First-principles data

## tetragonal K$_{2}$SrP$_{4}$O$_{12}$(100) surface (space group I-4, tetragonal), terminated by O over half a layer of O, P, 3 O, P and O, from the bulk band edges
r2SCAN meta-GGA results
E$_{vac}$ − E$_{CBM}$: 2.98 eV

## In4As3P (space group Pmm2), interstitial P
HSE06 hybrid DFT results
(+1/0) level relative to the valence band maximum: 0.64 eV
(+1/0) level's depth below the conduction band minimum: 0.00 eV

## trigonal LaCrTeO$_{6}$(10-12) surface (space group P-31c, trigonal), terminated by 2 O over 2 O and CrTe, from the bulk band edges
HSE06 hybrid DFT results
VBM depth below vacuum: 7.31 eV

## tetragonal Mg$_{2}$SnGeP$_{4}$(001) surface (space group I-4, tetragonal), terminated by half a layer of P over MgSn, from the bulk band edges
HSE06 hybrid DFT results
E$_{vac}$ − E$_{CBM}$: 3.62 eV

## CaC2S2O6F6 (space group R-3)
r²SCAN+rVV10 results
V/N: 14.5 Å3/atom

## rhombohedral Ca$_{3}$GeI$_{8}$ (space group R-3m, rhombohedral)
r²SCAN+rVV10 results
energy above the convex hull: 6 meV atom⁻¹
cohesive energy: 3.32 eV per atom
theoretical density: 4.25 g/cc
energy of formation including the spin-orbit interaction: -1.440 eV per atom

## 2H-AlN, complex of Al-site Ca and Al-site B (Ca$_\text{Al}$–B$_\text{Al}$)
PBE0 results
E$_{b}$ (positive if bound) for B$_\text{Al}$ (q = +1) + Ca$_\text{Al}$ (q = 0) → (B$_\text{Al}$–Ca$_\text{Al}$) (q = +1): 0.84 eV
E$_{b}$ (positive if bound) for B$_\text{Al}$ (q = 0) + Ca$_\text{Al}$ (q = 0) → (B$_\text{Al}$–Ca$_\text{Al}$) (q = 0): 0.91 eV
E$_{b}$ (positive if bound) for B$_\text{Al}$ (q = 0) + Ca$_\text{Al}$ (q = -1) → (B$_\text{Al}$–Ca$_\text{Al}$) (q = -1): 0.38 eV

## orthorhombic Sc$_{2}$Se$_{3}$ (space group Fddd, orthorhombic), Se-site Br (Br$_\text{Se}$), Wyck. 16e, frac. coords [0.37, 0.12, 0.12]
r²SCAN with HSE06 band edges results
remark: further charges may be stable
(+1/0) level relative to the valence band maximum: 1.44 eV
(+1/0) level's depth below the conduction band minimum: 0.02 eV